Calculated properties

1. Y5ScZn6 (Cmmm): r2SCAN Y 4d orbital occupancy per atom 2.6, barycentre of the filled part of the Y 4d band referenced to the Fermi energy -1.76 eV, Sc 3d orbital occupancy per atom 2.0, barycentre of the filled part of the Sc 3d band referenced to the Fermi energy -1.42 eV, Zn 3d orbital occupancy per atom 9.9, barycentre of the filled part of the Zn 3d band referenced to the Fermi energy -7.20 eV
2. TlGeCl2F (P21/m): r2SCAN+rVV10 formation enthalpy -1.42 eV per atom
3. ZnCo4S8 (F-43m): r2SCAN PDOS(EF) of zinc 3d orbitals per eV per atom of Zn 0.068, PDOS(EF) of cobalt 3d orbitals per eV per atom of Co 1.15, PDOS(EF) of sulfur 3p orbitals per eV per atom of S 0.83
4. BaCuP (P-6m2): r2SCAN 11 component of the elastic stiffness tensor in Voigt notation 129 GPa, 12 component of the elastic stiffness tensor in Voigt notation 36.6 GPa, 13 component of the elastic stiffness tensor in Voigt notation 29.9 GPa, 33 component of the elastic stiffness tensor in Voigt notation 121 GPa, 44 component of the elastic stiffness tensor in Voigt notation 34.5 GPa
5. Bi3InSn2Se8 (C2/m): HSE06 + spin-orbit coupling minimum electron effective mass m*e,min over all directions 0.085 m_e, me* (heaviest direction) 1.8 m_e, electron effective mass mn* (density of states) 0.26 m_e, effective DOS Nc (T = 300 K) 3.3e+18 cm^-3, effective hole mass 0.58 m_e, hole effective mass along the lightest direction 0.45 m_e
6. ZnMnTeSe (R3m): r2SCAN+rVV10 E_above_hull 37 meV per atom, cohesive energy (E_coh) 3.28 eV per atom, calculated density 5.13 g/cc, spin-orbit-corrected formation energy per atom -0.690 eV per atom
7. CrMn6SnN2 (P4/mmm): r2SCAN (remark: metallic, and in good metals electrons carry most of the heat) B/G 1.61, longitudinal acoustic velocity 5.37 km/s, transverse sound velocity 3.13 km/s, Debye velocity 3.48 km/s, Debye temperature TD 438 K, minimum lattice thermal conductivity 1.2 W/m·K
8. half-Heusler TbPtSb: HSE06 (remark: 4f levels left out) calculated minimum direct energy gap 0.81 eV
9. SrCoAs2O7 (P21/c): r2SCAN+U mean atoms-in-molecules (AIM) charge on Sr 1.71 e, mean atoms-in-molecules (AIM) charge on Co 1.43 e, mean atoms-in-molecules (AIM) charge on As 2.82 e, mean atoms-in-molecules (AIM) charge on O -1.26 e
10. Sc4InSbO (Cmcm): r2SCAN product of resistivity and electron mean free path along the least favourable axis 37.3 ×10⁻¹⁶ Ω m², charge-current spin polarization Pj 26 %
11. La3Ni2Al7 (R-3m): r2SCAN B0 84 GPa
12. C22H20CuN4O6 (P-1): r2SCAN+rVV10 24 component of the elastic stiffness tensor in Voigt notation -1.6 GPa, 25 component of the elastic stiffness tensor in Voigt notation -0.5 GPa, 26 component of the elastic stiffness tensor in Voigt notation -26.1 GPa, 34 component of the elastic stiffness tensor in Voigt notation -0.1 GPa, 35 component of the elastic stiffness tensor in Voigt notation 8.2 GPa, 36 component of the elastic stiffness tensor in Voigt notation 2.3 GPa